AuRhSb2Ta12 [Pmm2, #25] (under biaxial strain of +1.6% in the (001) plane, other dimensions fixed) was studied in r²SCAN, where its mean distance to the nearest neighbour equals 2.688 Å, its shortest distance from Ta to its first shell of neighbours equals 2.502 Å and its longest distance from Ta to its first shell of neighbours equals 3.278 Å.
Within PBEsol, HfO8TiZr2 [C222, #21] (under biaxial strain of +3% in the (010) plane, other dimensions fixed) is found to have a mean distance to the nearest neighbour of 2.048 Å, a shortest distance from O to its first shell of neighbours of 2.020 Å and a longest distance from O to its first shell of neighbours of 2.166 Å.